- amorphous Ga-Zn oxide (Ga:Zn = 1:1), O atom (bonded to 3 Ga; 3.21 Å from the defect) at interstitial H (charge +1; as a hydroxyl; nearest metals Zn at 2.5 Å, Ga at 2.5 Å, Ga at 2.5 Å, Ga at 2.6 Å and Zn at 2.8 Å): HSE06 on r2SCAN geometries (remark: such values missed their lab check; a learned potential made the glass; includes a lasting rearrangement of the glass) ¹⁷O quadrupolar coupling constant C_Q 6.04 MHz
- one Ca adatom on free-standing monolayer 1H-MoS2 with one Mo replaced by Re: r2SCAN+rVV10 (remark: this method missed its lab check) E_b at the lowest-energy site, relative to the free atom (positive = bound) 2.09 eV, energy at the penetration transition state, referenced to the free atom 3.68 eV, formation energy at the most stable site, referenced to bulk Ca 0.15 eV, transition-state energy of through-layer migration, bulk calcium as reference 5.91 eV, energy of the lowest-energy site referenced to the adatom on the pristine sheet -0.33 eV, transition-state energy for passing through the sheet, relative to an adatom on the pristine sheet 5.44 eV
- cuprite (Cu2O), manganese interstitial: DD-RSH-CAM (remark: the guest may have taken a host atom's site; this charge state isn't settled) d_NN(Mn–O) at q = +1 1.92 Å
- Si (space group Fd-3m, #227), Si-site Tl impurity at the 30-degree Shockley partial dislocation, Burgers vector 1/6⟨112⟩, line along ⟨110⟩, glide plane (111), core structure: glide set, with its core atoms paired along the line, one defect per 15.4 Å of line: r²SCAN d_NN(Tl), bulk, q = -1 2.53 Å, Löwdin atomic charge on Tl in the bulk (q = -1) -0.22 e